A surface Ru atom (bonded to 9 Ru, and to Cl of the adsorbate; level with the adsorbate-free surface's top heavy atom; one of 3 alike) beside intact adsorbed SiCl4 on clean Ru(0001) (surface concentration Γ = 0.99 nm⁻²) was studied in r2SCAN on r2SCAN+rVV10 geometries (remark: at best metastable, as a reacted form is lower), where its ground-state QTAIM charge of Ru equals 0.00 e and its final-state partial charge on Ru from Bader analysis, including the charge of the core hole equals -0.27 e.